Calculated properties

Compound, Space group, Case, Functional, Median mean free path Λ of thermal energy carriers [nm], Median group velocity of heat-carrying phonons [km/s], Median lifetime of heat-carrying phonons [ps]
Bi2MgSe4, R-3m, at 300 K, r2SCAN+rVV10, 19, 1.6, 13